Calculated properties

Pb₃Ge₅ (lead germanide) (No. 160) (at the lattice parameters of Sn₃Ge₅) was studied in hybrid DFT (HSE06), where its density of electronic states g(E) within roughly 0.2 eV on either side of the Fermi level equals 0.160 states/eV per atom.
Within hybrid DFT (HSE06), PtCu (Pmma) is found to have a density of electronic states g(E) within roughly 0.2 eV on either side of the Fermi level of 0.333 states/eV per atom and an average Fermi velocity of 6.977 10⁵ m/s.
Within LDA (VWN), Zr₂N (zirconium nitride) (No. 136) (at the lattice parameters of Ti₂N) is found to have a density of electronic states g(E) within roughly 0.2 eV on either side of the Fermi level of 0.524 states/eV per atom.
NbVC (niobium vanadium carbide) (No. 129) was studied in hybrid DFT (HSE06), where its density of electronic states g(E) within roughly 0.2 eV on either side of the Fermi level equals 0.323 states/eV per atom.
Within DFT-PBEsol, Ga4AlN2As3 (R3m) (-0.5% biaxial strain in the (0001) plane) is found to have a density of electronic states g(E) within roughly 0.2 eV on either side of the Fermi level of 0.121 states/eV per atom, an elastic strain energy of 0.479 meV atom⁻¹ and a mean in-plane stress σ∥ (positive = tensile) of -0.871 GPa.
intermetallic Mo₃Ru (No. 123) (at the lattice parameters of Ta₃Ru) was studied in DFT (r2SCAN), where its density of electronic states g(E) within roughly 0.2 eV on either side of the Fermi level equals 1.253 states/eV per atom, its average Fermi velocity equals 3.237 10⁵ m/s, its intraband plasma frequency ωp (isotropic average) equals 6.023 eV, its in-plane Drude plasma frequency equals 6.329 eV, its c-axis Drude plasma frequency equals 5.361 eV and its (ρλ)_avg over directions equals 5.863 10⁻¹⁶ Ω m².
Within DFT (LDA), intermetallic Ni₃InSn₂ (No. 191) (under biaxial strain of -1.5% in the (0001) plane) is found to have a density of electronic states g(E) within roughly 0.2 eV on either side of the Fermi level of 0.379 states/eV per atom.
TaWTi₂C₄ (tantalum tungsten titanium carbide) (No. 156) (at the lattice parameters of TaWMo₂C₄) was studied in BLYP, where its density of electronic states g(E) within roughly 0.2 eV on either side of the Fermi level equals 0.566 states/eV per atom.
Within LDA+SOC, BaCu₂GaGe (barium copper gallium germanide) (No. 119) is found to have a density of electronic states g(E) within roughly 0.2 eV on either side of the Fermi level of 0.566 states/eV per atom.
Within WC, intermetallic MnAu₅ (No. 65) is found to have a density of electronic states g(E) within roughly 0.2 eV on either side of the Fermi level of 0.378 states/eV per atom, a near-EF spin polarization of -25.70 % and a largest on-site spin moment of 4.160 μB.
Li₃AgTe (lithium silver telluride) (No. 176) was studied in revTPSS, where its density of electronic states g(E) within roughly 0.2 eV on either side of the Fermi level equals 0.294 states/eV per atom.
Within DFT (r2SCAN), BaSrTa2O6 (P4/mmm) (+1.2% shear strain between [001] and [110]) is found to have a density of electronic states g(E) within roughly 0.2 eV on either side of the Fermi level of 0.244 states/eV per atom, an elastic strain energy of 0.388 meV atom⁻¹ and a τ_shear of 0.788 GPa.
As1 C2 S1 Zr4 (No. 187) was studied in mBEEF, where its density of electronic states g(E) within roughly 0.2 eV on either side of the Fermi level equals 0.383 states/eV per atom.
Within DFT (r2SCAN), intermetallic Y₃PdCu₂ (No. 123) is found to have a density of electronic states g(E) within roughly 0.2 eV on either side of the Fermi level of 0.717 states/eV per atom, an intraband plasma frequency ωp (isotropic average) of 4.961 eV, an in-plane Drude plasma frequency of 5.292 eV, a c-axis Drude plasma frequency of 4.222 eV, a (ρλ)_avg over directions of 11.14 10⁻¹⁶ Ω m² and a ρλ figure of merit for basal-plane transport of 9.956 10⁻¹⁶ Ω m².
As1 Bi3 Nb3 Ta1 (No. 25) (under uniaxial strain of +2.4% in the [010] direction, other dimensions fixed) was studied in DFT-PBEsol, where its density of electronic states g(E) within roughly 0.2 eV on either side of the Fermi level equals 0.303 states/eV per atom, its elastic strain energy equals 7.137 meV atom⁻¹ and its uniaxial normal stress (compression negative) equals 4.321 GPa.
As1 Ni6 Si1 (No. 123) (at the lattice parameters of Ni₆SiSb) was studied in DFT (r2SCAN) (remark: doubtful: the average over energy may be far from the value at the Fermi level itself, and can even change the other way), where its density of electronic states g(E) within roughly 0.2 eV on either side of the Fermi level equals 0.681 states/eV per atom.